DFT results

amorphous InGaZnO4 of low density (5.24 g/cm³), O atom (bonded to 2 In, 1 Ga and 1 Zn; to 2 In and 1 Ga without the defect; 3.99 Å from the defect) at interstitial H (charge +1; as a hydroxyl; nearest metals Zn at 2.4 Å, In at 2.5 Å, In at 2.7 Å, In at 2.7 Å and Zn at 3.6 Å); HSE06 on r2SCAN geometries (remark: such values missed their lab check; a learned potential made the glass); quadrupole coupling C_Q of ¹⁷O: -3.45 MHz